DFT results

YPdAs2 (P4/nmm, #129)
functional: TM
D(E) averaged from about 0.2 eV below to about 0.2 eV above E_F: 0.740 states/eV per atom

Mg2SeI2, V_Se^{×} in a sheet, 35-atom simulation cell
functional: PBEsol+D3
ionization energy: 4.68 eV

Ag2HgGeS3Se (010) (Cm, #8), film 15.9 angstroms in thickness
functional: rMS-RPBEl
remark: doubtful: it includes the strain energy of another functional's geometry
surface energy σ: 0.08 J/m^2

Hf2SnGeO8 (Pmmm), neutral Ge vacancy, 48-atom cell
functional: DD-r²SCANH
theoretical largest energy gap near the Fermi level: 3.520 eV
theoretical highest occupied to lowest unoccupied eigenvalue gap: 3.520 eV
net spin magnetic moment per cell: 4 μB
largest local magnetic moment (spin contribution): 0.812 μB

MgLa2Sn9 (P4/mmm, #123), V_Sn^{×} (site 3 of 4), 24-atom simulation cell
functional: HSE06
D(E) averaged from about 0.4 eV below to about 0.4 eV above E_F: 0.476 states/eV per atom

Mn5Os (P1, #1)
functional: vdW-DF-cx
theoretical E_gap: 0.00 eV

Si2CGe (Cm)
functional: r2SCAN
unit cell dimension a: 12.96 Å
cell length b: 3.453 Å
lattice constant c: 8.448 Å
lattice angle β of the conventional cell: 106.1 degrees

La3MnGaSe7 (P6_3, #173), He_i^{×}, 24-atom simulation cell
functional: PBEsol
remark: not the ground state
net spin magnetic moment per cell: 10 μB
largest local magnetic moment (spin contribution): 4.256 μB

Ba5Mg4Ga (P4/mmm, #123)
functional: LDA
theoretical E_gap: 0.00 eV

ScInSe2 (11-20) (R-3m, #166), film 3.9 angstroms in thickness
functional: PBEsol
surface energy σ: 0.44 J/m^2

Mg2Zn3S4Te (11-20) (R3m, #160), film 5.9 angstroms in thickness
functional: r2SCAN
E_vac − E_CBM: 3.13 eV

Pd3Au2Al (Cmmm, #65)
functional: PET-OMAD-S (machine-learned potential)
E_form: -0.47 eV/atom

Fr2NaTlCl6 (Fm-3m), Br substituting for Cl, 4.17% Br
functional: HSE06
theoretical largest energy gap near the Fermi level: 3.000 eV
theoretical highest occupied to lowest unoccupied eigenvalue gap: 3.000 eV

Ruddlesden–Popper Sr3V2O7 (I4/mmm, #139)
functional: HSE06
D(E) averaged from about 0.4 eV below to about 0.4 eV above E_F: 0.236 states/eV per atom

Ca2RhN2 (001) (I4/mmm, #139), film 12.2 angstroms in thickness
functional: optB88-vdW
D(E) averaged from about 0.2 eV below to about 0.2 eV above E_F: 0.790 states/eV per atom

SrGeN2 (001) (P2_1/c, #14), film 5.2 angstroms in thickness
functional: SCAN+rVV10
remark: doubtful: it includes the strain energy of another functional's geometry
surface energy σ: 1.39 J/m^2